| crystal | functional | remark | result |
|---|---|---|---|
| orthorhombic Si₂CN₄(100) with an orthorhombic Ag₂BaSnSe₄(001) overlayer | r2SCAN+rVV10 with HSE06 band edges | - | valence band discontinuity ΔE_v (positive if higher in the film) 2.39 eV; conduction band discontinuity ΔE_c (positive if higher in the film) -2.51 eV |
| monoclinic LaNbO₄(010) with an olivine-type BeAl₂O₄(101) overlayer | r2SCAN+rVV10 with HSE06 band edges | - | valence band discontinuity ΔE_v (positive if higher in the film) 0.78 eV; conduction band discontinuity ΔE_c (positive if higher in the film) 3.92 eV |
| cubic BaZrO₃(100) with a cubic NaF(100) overlayer | r2SCAN+rVV10 with HSE06 band edges | - | valence band discontinuity ΔE_v (positive if higher in the film) -2.84 eV; conduction band discontinuity ΔE_c (positive if higher in the film) 1.32 eV |
| B3 AlSb(110) with a hexagonal MnTe(10-10) overlayer | r2SCAN+rVV10 with HSE06 band edges | - | valence band discontinuity ΔE_v (positive if higher in the film) 0.18 eV; conduction band discontinuity ΔE_c (positive if higher in the film) -0.31 eV |
| orthorhombic K₂S₃(010) with a SiO₂(001) [P4₁2₁2] overlayer | r2SCAN+rVV10 with HSE06 band edges | - | valence band discontinuity ΔE_v (positive if higher in the film) -3.69 eV; conduction band discontinuity ΔE_c (positive if higher in the film) 1.50 eV |
| trigonal Pr₂O₂S(0001) with a monoclinic V₂O₅(001) overlayer | r2SCAN+rVV10 with HSE06 band edges | 4f levels left out | valence band discontinuity ΔE_v (positive if higher in the film) -2.13 eV; conduction band discontinuity ΔE_c (positive if higher in the film) -3.18 eV |
| chalcopyrite MgGeP₂(001) with a cubic Si(100) overlayer, fit 3 | r2SCAN+rVV10 | this method missed its lab check | valence band discontinuity ΔE_v (positive if higher in the film) 0.10 eV; conduction band discontinuity ΔE_c (positive if higher in the film) -0.83 eV |
| F-43m InAs(100) on I-42d MgGeAs2(001) | r2SCAN+rVV10 | not checked against measurements | valence band discontinuity ΔE_v (positive if higher in the film) 0.14 eV; conduction band discontinuity ΔE_c (positive if higher in the film) -1.04 eV |
| orthorhombic K₂Se₃(110) with a hexagonal LaSeF(0001) overlayer | r2SCAN+rVV10 with HSE06 band edges | - | valence band discontinuity ΔE_v (positive if higher in the film) -0.10 eV; conduction band discontinuity ΔE_c (positive if higher in the film) 0.86 eV |
| monoclinic ZnV₂O₆(201) with a rhombohedral AgScO₂(11-20) overlayer | r2SCAN+rVV10 with HSE06 band edges | - | valence band discontinuity ΔE_v (positive if higher in the film) 2.18 eV; conduction band discontinuity ΔE_c (positive if higher in the film) 2.12 eV |
| tetragonal WO₃(001) with an orthorhombic Bi₂SiO₅(100) overlayer | r2SCAN+rVV10 with HSE06 band edges | - | valence band discontinuity ΔE_v (positive if higher in the film) 0.25 eV |
| Fm-3m Ba2MgWO6(110) on F-43m ZnSe(110) | r2SCAN+rVV10 with HSE06 band edges | - | valence band discontinuity ΔE_v (positive if higher in the film) -2.04 eV; conduction band discontinuity ΔE_c (positive if higher in the film) -0.09 eV |
| cubic SrS(100) with a B2 TlCl(100) overlayer | r2SCAN+rVV10 with HSE06 band edges | - | valence band discontinuity ΔE_v (positive if higher in the film) 0.02 eV; conduction band discontinuity ΔE_c (positive if higher in the film) -1.13 eV |
| tetragonal CuInS₂(110) with a cubic ZnSe(110) overlayer | r2SCAN+rVV10 with HSE06 band edges | - | valence band discontinuity ΔE_v (positive if higher in the film) -0.36 eV |
| cubic Mg₂Ge(111) with an orthorhombic BeSiN₂(010) overlayer | r2SCAN+rVV10 with HSE06 band edges | - | valence band discontinuity ΔE_v (positive if higher in the film) -2.96 eV; conduction band discontinuity ΔE_c (positive if higher in the film) 3.12 eV |
| P-3m1 Nd2O3(0001) on P213 RuSi(100) | r2SCAN+rVV10 with HSE06 band edges | 4f levels left out | valence band discontinuity ΔE_v (positive if higher in the film) -2.70 eV; conduction band discontinuity ΔE_c (positive if higher in the film) 1.88 eV |
| tetragonal AlGaAs₂(100) [zincblende (110)] with a tetragonal ZnSiAs₂(110) overlayer | hybrid DFT (HSE06) | not checked against measurements | valence band discontinuity ΔE_v (positive if higher in the film) 0.13 eV; conduction band discontinuity ΔE_c (positive if higher in the film) 0.05 eV |
| monoclinic La₂SiO₅(10-1) with an orthorhombic Ag₃AsS₄(010) overlayer | r2SCAN+rVV10 with HSE06 band edges | - | valence band discontinuity ΔE_v (positive if higher in the film) 1.35 eV; conduction band discontinuity ΔE_c (positive if higher in the film) -3.30 eV |
| zircon-type NbBO₄(100) with a t-ZrO₂(101) overlayer | r2SCAN+rVV10 with HSE06 band edges | - | valence band discontinuity ΔE_v (positive if higher in the film) -0.43 eV; conduction band discontinuity ΔE_c (positive if higher in the film) 0.96 eV |
| tetragonal WO₃(001) with a cubic Cs₂TeCl₆(100) overlayer | r2SCAN+rVV10 with HSE06 band edges | - | valence band discontinuity ΔE_v (positive if higher in the film) 1.54 eV; conduction band discontinuity ΔE_c (positive if higher in the film) 3.07 eV |
| Pa-3 MgSe2(100) on P4/nmm BiOBr(001) | r2SCAN+rVV10 with HSE06 band edges | - | valence band discontinuity ΔE_v (positive if higher in the film) 2.00 eV |
| cubic BaS(100) with a tetragonal AuI(001) overlayer | r2SCAN+rVV10 with HSE06 band edges | - | valence band discontinuity ΔE_v (positive if higher in the film) 0.14 eV; conduction band discontinuity ΔE_c (positive if higher in the film) -0.83 eV |
| tetragonal Ca₄Sb₂O(001) with a hexagonal MoSe₂(0001) overlayer | r2SCAN+rVV10 with HSE06 band edges | - | valence band discontinuity ΔE_v (positive if higher in the film) -0.94 eV; conduction band discontinuity ΔE_c (positive if higher in the film) -0.90 eV |
| tetragonal MgF₂(101) with a trigonal CaMg₂Sb₂(10-11) overlayer | r2SCAN+rVV10 with HSE06 band edges | - | valence band discontinuity ΔE_v (positive if higher in the film) 7.40 eV; conduction band discontinuity ΔE_c (positive if higher in the film) -1.06 eV |
| orthorhombic LaScO₃(001) with an orthorhombic LaYO₃(100) overlayer | r2SCAN+rVV10 with HSE06 band edges | - | valence band discontinuity ΔE_v (positive if higher in the film) 0.26 eV; conduction band discontinuity ΔE_c (positive if higher in the film) 0.77 eV |
| cubic InAs(100) with a trigonal BaZnO₂(01-12) overlayer | r2SCAN+rVV10 with HSE06 band edges | - | valence band discontinuity ΔE_v (positive if higher in the film) -2.01 eV; conduction band discontinuity ΔE_c (positive if higher in the film) 1.68 eV |
| cubic SiGe(110) with a cubic AlAs(110) overlayer | r2SCAN+rVV10 with HSE06 band edges | not checked against measurements | valence band discontinuity ΔE_v (positive if higher in the film) -0.97 eV; conduction band discontinuity ΔE_c (positive if higher in the film) 0.00 eV |
| P21/c Ba2TiO4(10-1) on F-43m ZnTe(110) | r2SCAN+rVV10 with HSE06 band edges | - | valence band discontinuity ΔE_v (positive if higher in the film) -2.51 eV; conduction band discontinuity ΔE_c (positive if higher in the film) 1.22 eV |
| tetragonal AlInP₂(100) [zincblende (110)] with a tetragonal CuAlS₂(101) overlayer | r2SCAN+rVV10 with HSE06 band edges | - | valence band discontinuity ΔE_v (positive if higher in the film) -0.27 eV; conduction band discontinuity ΔE_c (positive if higher in the film) 0.68 eV |
| cubic GaSb(110) with an orthorhombic InBr(010) overlayer | r2SCAN+rVV10 with HSE06 band edges | - | valence band discontinuity ΔE_v (positive if higher in the film) -0.46 eV; conduction band discontinuity ΔE_c (positive if higher in the film) 0.23 eV |
| rhombohedral InSe(0001) with an orthorhombic TaVO₅(010) overlayer | r2SCAN+rVV10 with HSE06 band edges | - | valence band discontinuity ΔE_v (positive if higher in the film) -3.40 eV; conduction band discontinuity ΔE_c (positive if higher in the film) -1.02 eV |
| monoclinic Sc₂Si₂O₇(010) with a cubic InSb(110) overlayer | r2SCAN+rVV10 with HSE06 band edges | - | valence band discontinuity ΔE_v (positive if higher in the film) 3.84 eV; conduction band discontinuity ΔE_c (positive if higher in the film) -2.46 eV |